DFT results

With HSE06, we obtain for the neutral v_Fe defect (next to 6 Fe and 2 Ni) in Fe5Co2Ni (No. 6) (pure-element reservoirs, 32-atom supercell) (remark: doubtful: it includes the strain energy of another functional's geometry) a formation energy E_f of 1.26 eV.

Calculations on the neutral v_Ca defect (next to 6 Ag and 12 Zn) in Ca2Ag5Zn5 (No. 47) (pure-element reservoirs, 24-atom supercell) with r²SCAN yield a formation energy E_f of 2.45 eV.